Compound & Method & Remark & log10 of the forward rate coefficient in s⁻¹ at 200 °C & log10 of the forward rate coefficient in s⁻¹ at 300 °C & log10 of the forward rate coefficient in s⁻¹ at 400 °C & log10 of the site-normalized backward rate constant in s⁻¹ at unit coverages, 300 °C \\
\hline
H-transfer step from adsorbed CH$_2$ to the Ni(111) surface, CH$_2$* → CH* + H* & harmonic transition-state theory on r2SCAN+rVV10//rev-vdW-DF2 & the same calculation in rev-vdW-DF2 missed its lab check on barriers & 10.0 & 10.6 & 11.0 & 7.9 \\